DFT results

formula & space group & system & functional & remark & highest optical phonon frequency at Γ [1/cm] \\
\hline
MnFe2Pd3 & P4/mmm & - & PBEsol & not the ground state; without LO-TO splitting & 250 \\
orthorhombic ordered Cd0.5Zn0.5Se0.5Te0.5 & I212121, #24 & 4 GPa & PBEsol & without LO-TO splitting & 230 \\